formula & space group & functional & average volume per atom [Å³/atom] \\
\hline
KNaZn2As2 & P-3m1 & r²SCAN+rVV10 & 23.3 \\